crystal	space group	theory	result	measured
thortveitite-type indium germanate	-	hybrid DFT (HSE06)	calculated smallest valence-to-conduction band separation at the same k-point 3.82 eV	band gap = 4.43 eV
MgSc₂O₄	Fd3̄m, no. 227	hybrid DFT (HSE06)	calculated smallest valence-to-conduction band separation at the same k-point 5.73 eV	-
CuI	Pnma	HSE06+D3	heat of formation -0.25 eV atom⁻¹	CuI (marshite, F-43m): formation enthalpy = -67.8 kJ/mol (298 K)
Ga5Sb3O12	Ia-3d	DFT (r2SCAN)	ρ_calc 6.28 g/cm3; decomposition energy (negative if stable) 176 meV atom⁻¹; cohesion energy 4.45 eV atom⁻¹	-
RhIrP(111) surface	Fm3̄m, no. 225	RPBE	RPBE-calculated hydrogen adsorption energy ΔE_H* -0.23 eV; RPBE-calculated sulfur adsorption energy ΔE_S* -0.53 eV; hydrogen adsorption energy minus sulfur adsorption energy calculated with the RPBE functional 0.30 eV	-
Ta₂NiRu(221) surface	Cmcm, no. 63	DFT (r2SCAN)	work function φ 4.48 eV	-
RuV(BO₃)₂	R3̄, no. 148	DFT (r2SCAN)	ρ_calc 4.95 g/cm3; decomposition energy (negative if stable) 50 meV atom⁻¹; cohesion energy 6.23 eV atom⁻¹	-
AcPdTl	Pnma, no. 62	DFT (r2SCAN)	decomposition energy (negative if stable) 22 meV atom⁻¹; total DOS at the Fermi energy 0.47 per eV per atom	-